Simulation summary

## amorphous SiO2 with 1.4 free OH per nm², reaction Si(OCH3)4* + 4 H* (on O) → Si vacancy holding 4 H + Si(OCH3)4(g) at a top Si atom (originally bonded to 4 O), 1.45 nm² cell
rev-vdW-DF2//r²SCAN+rVV10 results
remark: not checked against measurements; a state may be metastable; another Si also takes a fifth neighbour, which the equation doesn't show; one patch of a glass that a learned potential made; the site is in a strained three-membered ring; the surface is metastable, as it has a lower form
desorption energy of the etch product: 1.60 eV

## amorphous In-Ga-Zn oxide (In:Ga:Zn = 1:3:6), O atom (bonded to 2 Ga and 1 Zn at 1.84 to 2.01 Å), defect-free, quenched sample 5
LAK on r²SCAN geometries results
remark: such values missed their lab check; a learned potential made the glass
quadrupole coupling C_Q of ¹⁷O: 5.15 MHz

## bare (0001)-oriented Ru, band of the symmetric C-H stretch of CH3 bonded to Al (one mode per cell) at the reacting site before the step AlMe2* → AlMe* + Me* (earlier: AlMe3 monomer dissociates at its bond to Me), in-plane cell area of 1.0 nm²
DFT-PBEsol results
remark: one Me had left the Al atom beforehand, which the equation doesn't show; other bonds also changed, which the equation doesn't show
mean length of the stretching bonds: 1.103 Å

## intergranular diffusion of N along the Σ5 (210)[001] symmetrical tilt boundary in fcc Au
RPBE results
remark: the same calculation in r2SCAN missed its lab check; may depend on the cell's width
migration barrier of the interstitial N (along [1-20]): 0.47 eV

## the reaction SiCl3N(CH3)2* → N(CH3)2* + SiCl3* on Mo/Si-terminated tetragonal MoSi2(110)
RPBE//rev-vdW-DF2 results
remark: only an estimate, as no saddle converged
energy of the transition state relative to the gas-phase reactant: 0.92 eV

## Zn₂SnO₄ (P₄₁₂₂) with 6.25% Mo substitution for Zn (1.5×10²¹ cm⁻³), neutral impurity under periodic boundary conditions, site surrounded by 6 O, cell held at the undoped r2SCAN lattice, without spin-orbit coupling
LAK on r²SCAN geometries results
remark: not checked against measurements
band velocity relative to the undoped band's (corrected for the array's band folding, at the Fermi surface): 0.96
spectral weight kept by the unfolded band (at the Fermi surface): 97 %
share of the band on Mo (at the Fermi surface): 2.0 %
share of the band on the replaced atom before doping (at the Fermi surface): 1.1 %

## a-InGaZnO (In:Ga:Zn = 2:1:3), nearest metal to an H on metal at an O vacancy holding two H (charge +2)
r²SCAN ΔSCF results
remark: not checked against measurements; a learned potential made the glass; without the cell's charged background, about 0.2 eV higher per unit of positive charge; some sites include a lasting rearrangement of the glass
core-level In 3d binding-energy shift (relative to its element's mean in the defect-free film, mean over 4 sites where that is In): 0.25 eV
core-level In 3d binding-energy shift (relative to its element's mean in the defect-free film, lowest of 4 sites where that is In): 0.13 eV
core-level In 3d binding-energy shift (relative to its element's mean in the defect-free film, highest of 4 sites where that is In): 0.40 eV

## amorphous InGaO_x (In/Ga = 1/2), O atom (bonded to 3 Ga; 2.90 Å from the defect) at an O vacancy holding two H (charge +2; as one H on metal and a hydroxyl; the missing O was bonded to 3 Ga; nearest metals Ga at 2.0 Å, Ga at 2.1 Å, Ga at 2.3 Å, Ga at 2.8 Å and Ga at 3.1 Å)
HSE06 on r²SCAN geometries results
remark: such values missed their lab check; a learned potential made the glass
quadrupole coupling C_Q of ¹⁷O: 4.40 MHz

## Si–N bond cleavage in the silicon nitride cluster model Si(NHSiH₃)(NH₂)₂-NHSiH₃ by HF with HCl in aqueous solution, explicit solvation by 3 extra waters, 1 molar etchant in preassociated form, associative channel
r²SCAN-D4/SMD//B3LYP-D4 results
remark: this method missed its lab check
Gibbs energy of the third intermediate relative to the separated reactants (adduct, 25 °C): -119.5 kJ/mol
Gibbs energy of the fourth transition state relative to the separated reactants (Si-N breaks, 25 °C): -112.7 kJ/mol
Gibbs energy of the product complex relative to the separated reactants (25 °C): -126.5 kJ/mol

## amorphous In-Zn oxide (In:Zn = 1:3), O atom (bonded to 1 In and 2 Zn; to 1 In and 3 Zn without the defect; 3.06 Å from the defect) at an O vacancy with one H 3.0 Å away (charge -1; as H on metal; the missing O was bonded to 1 In and 3 Zn; the metals nearest to the vacant site are Zn at 1.4 Å, Zn at 1.5 Å, In at 2.1 Å, Zn at 2.5 Å and Zn at 3.2 Å)
DFT-r2SCAN results
remark: not checked against measurements; a learned potential made the glass; it may ionize in a larger cell; metals trap two of the electrons, and in HSE06 such forms are almost never as stable as charge +1; without the cell's charged background, about 0.2 eV higher per unit of positive charge; with the core hole its sign may differ
initial-state O 1s binding-energy shift (relative to its element's mean in the defect-free film): -0.34 eV
initial-state O 1s binding-energy shift (relative to the same atom without the defect): -0.09 eV

## initially bare monoclinic WO3(001), after replacing 0.9 O per nm² by 2 F each, 1.08 nm² cell
RPBE//r²SCAN+rVV10 results
shift of the vacuum level from the unmodified surface (against the potential deep in the slab): 0.26 eV

## AlN(10-10), clean, band of the N-H stretch of NH bonded to Al and N (one mode per cell) at the reacting site after the step N2H4(g) → N2H3* + H* (at two bonded surface atoms (bare Al and bare N)), in-plane cell area of 1.2 nm²
rev-vdW-DF2 results
remark: not checked against measurements; the product may have lower forms
infrared intensity (per cell, field normal to the surface): 0.2 km/mol

## Pt(111) slab with a p(2×2) array of O adatoms in threefold fcc positions (¼ monolayer), surface Pt atom (bonded to 9 Pt, and to O of the adsorbate; 1.2 Å below the adsorbate-free surface's top heavy atom) beside reacted acetic acid (split into C2H3O (on O and Pt) and OH (on Pt)), θ = 0.94 nm⁻²
RPBE ΔSCF on r²SCAN+rVV10 geometries results
remark: other products may be lower
core-level Pt 4f7/2 binding energy (from the Fermi level, calibrated to one measured line): 71.12 eV
core-level Pt 4f7/2 binding-energy shift (relative to the substrate's own line): 0.06 eV

## Al3 Nb1 in I4/mmm, D0₂₂ structure, equibiaxial tension in (100), normal direction relaxed
DFT-r2SCAN results
biaxial modulus (at small strain): 288 GPa

## non-crystalline Ga₂O₃, O atom (bonded to 3 Ga; 2.52 Å from the defect) at an O vacancy (charge +2; the missing O was bonded to 3 Ga; nearest metals Ga at 1.8 Å, Ga at 2.5 Å, Ga at 2.5 Å, Ga at 2.5 Å and Ga at 3.1 Å)
DFT-r2SCAN results
remark: such values missed their lab check; a learned potential made the glass; includes a lasting rearrangement of the glass
quadrupole coupling C_Q of ¹⁷O: 5.97 MHz
field-gradient asymmetry η: 0.08

## wurtzite-type ZnO containing Al at 4.17% of cation sites and charge-balancing cation vacancies at 2.08% of cation sites, stress-free, Zn₄₅Al₂O₄₈ SQS supercell, one configuration
r²SCAN+rVV10 results
remark: not checked against measurements
electromechanical coupling kt²: 9.6 %